DFT results

compound & space group & method & result \\
\hline
Mg₇Sc₆ & R-3m, #166 & r2SCAN & ε1 at 633 nm -5.1; imaginary part of the dielectric function at 633 nm 11 \\
C₁₁H₁₂Cl₃N₂O₂PS & P-1, #2 & r2SCAN+rVV10 shifted to the HSE06 gap & long-wavelength limit of the optical refractive index n∞ 1.77; ion-clamped dielectric constant 3.13; index of refraction n for 589 nm light 1.81; optical birefringence (λ → ∞) 0.199; refractive-index anisotropy at 589 nm 0.229; Abbe's number 25 \\
B₅K₃O₁₀Zn & P2₁/c, #14 & r2SCAN & ⟨V_Bader⟩(K) 19.9 Å3; ⟨V_Bader⟩(Zn) 11.3 Å3; ⟨V_Bader⟩(B) 1.7 Å3; ⟨V_Bader⟩(O) 17.1 Å3 \\
monoclinic MoO₆Y₂ & - & r2SCAN & Y 4d orbital occupancy per atom 1.1; centroid of the occupied Y 4d PDOS (E_VBM = 0) -2.87 eV; Mo 4d orbital occupancy per atom 3.3; centroid of the occupied Mo 4d PDOS (E_VBM = 0) -5.05 eV; O 2p orbital occupancy per atom 4.8; centroid of the occupied O 2p PDOS (E_VBM = 0) -2.70 eV \\